When H2 (solid, P63/mmc) at ambient pressure is measured, the optical gap is 11.1 eV (solid hydrogen, absorption edge, approximate). We ran HSE06+D3 on H (No. 194) (at 2 GPa) (remark: doubtful: two programs disagree under rVV10) and found that its calculated Eg is 8.80 eV.

We ran r2SCAN+rVV10 on ZrTi2Pd (P4/mmm) and found that its density of states within about 0.2 eV of the Fermi energy is 0.944 states/eV per atom, its average electron speed at the Fermi level is 2.895 10⁵ m/s, its direction-averaged Drude plasma frequency is 3.885 eV, its in-plane Drude plasma frequency is 4.236 eV, its ħω_p,c is 3.067 eV and its orientationally averaged ρλ figure of merit is 11.50 10⁻¹⁶ Ω m².

When Cu5Al3 (No. 65) is calculated with DFT (PBEsol) (remark: without LO-TO splitting), the ω_max(Γ) is 351 cm^-1.

We ran r2SCAN+rVV10 on PtSeBr2 (No. 11) and found that its average distance from the Se site to its 4 nearest neighbors is 2.521 Å.

When ScZrRuPt (No. 216) ((001)-plane biaxial strain: +2%) is calculated with r2SCAN meta-GGA, the ρ_calc is 10.21 g cm⁻³, the mean nearest-neighbour (NN) spacing is 2.839 Å, the minimum first-shell distance around Ru is 2.839 Å, the longest center-to-vertex distance in the Ru coordination polyhedron is 2.839 Å and the strain perpendicular to the (001) plane is -3.346 %.

We ran optB86b-vdW on CaCoRuGe2 (No. 119) and found that its cell volume per atom is 17.2 Å3/atom.

When B4N2AsP (No. 6) (at 1.5 GPa) is calculated with r2SCAN meta-GGA, the lowest optical phonon frequency at Γ (imaginary shown as negative) is 174.2 cm^-1.

When CaPr2S3 (P-3m1) is calculated with DFT (PBEsol), the net spin moment is 0.80 μB per atom.

When Al7PSb6 (I-4m2) is calculated with OFR2 (remark: doubtful: it includes the strain energy of another functional's geometry), the formation energy is -0.25 eV/atom.

We ran DFT (PBEsol) on ZrNi2Cu (I4/mmm) and found that its Debye temperature (elastic) is 401.0 K.

When VRuCoSi3 (No. 160) ((0001)-plane biaxial strain: +2%) is calculated with HISS, the calculated Eg is 0.00 eV.

We ran optB86b-vdW on WCuPtNi (I-4m2) and found that its density of states within about 0.2 eV of the Fermi energy is 0.809 states/eV per atom and its average electron speed at the Fermi level is 2.681 10⁵ m/s.

When TaWMo2C4 (P3m1) is calculated with r2SCAN meta-GGA, the calculated Eg is 0.00 eV.

We ran HSE06 hybrid DFT on Pb5HgS6 (No. 164) and found that its ρ_calc is 7.750 g cm⁻³, its mean nearest-neighbour (NN) spacing is 2.932 Å, its cell parameter a is 4.174 Å, its lattice constant c is 20.29 Å and its average distance from the Hg site to its 6 nearest neighbors is 2.815 Å.

We ran DFT (PBEsol) on ordered Ti2Mo0.5W0.5Al3 (No. 12) (+0.8% [010] uniaxial strain) and found that its density of states within about 0.4 eV of the Fermi energy is 0.602 states/eV per atom, its energy relative to the unstrained structure is 0.356 meV/atom and its uniaxial stress (tension positive) is 1.257 GPa.

Experimentally, LaH2 (Fm-3m) has a formation enthalpy of -201.3 kJ/mol (cubic, 298 K). We ran SevenNet-l3i5 (machine-learned potential) on fluorite-type LaH2 (Fm-3m) and found that its formation energy is -0.63 eV/atom.